First-principles data

RPBE + defect scattering theory run on calcium disilicide [R-3m, No. 166], off-center Cl on Si's site, the 6c Si site whose nearest neighbor is Si at 2.43 Å (remark: not checked against measurements; may not be converged with the cell's size; it's magnetic in only some functionals) finished: average residual resistivity per at.% over crystal directions, dilute limit = 88.1 μΩ cm per at.%
LAK + defect scattering theory run on Nb [Im-3m], Te on Nb's site finished: specific residual resistivity (dilute limit) = 6.30 μΩ cm per at.%